Calculated properties

Task: estimate the PBEsol result for cobalt atoms randomly occupying silicon lattice sites in orthorhombic dicobalt silicide (Pnma) (defect concentration 9% on the Si sublattice, 3.1 per 100 sites overall, FM starting configuration).
Answer: typical distance from Si to the nearest Si 3.02 Å, typical distance from Si to the nearest Co 2.27 Å and typical distance from Co to the nearest Co 2.43 Å

Task: estimate the PBEsol result for randomly placed Si vacancies in ScSi (Cmcm) (6.2 per 100 lattice sites, or 12% of the Si sites, begun with parallel moments) (remark: from only two cells; relaxed without spin).
Answer: typical distance from Si to the nearest Si 2.42 Å, typical distance from Si to the nearest Sc 2.72 Å and typical distance from Sc to the nearest Sc 3.28 Å

Task: estimate the PBEsol result for silicon atoms randomly occupying aluminum lattice sites in cubic rhodium aluminide (Pm-3m) (defect-to-lattice-site ratio 11.8:100, corresponding to 24% of the aluminum positions) (remark: a cell changed shape, which a film might not allow).
Answer: typical distance from Si to the nearest Si 3.02 Å, typical distance from Si to the nearest Al 2.91 Å, typical distance from Si to the nearest Rh 2.49 Å, typical distance from Al to the nearest Al 2.88 Å, typical distance from Al to the nearest Rh 2.55 Å and typical distance from Rh to the nearest Rh 2.87 Å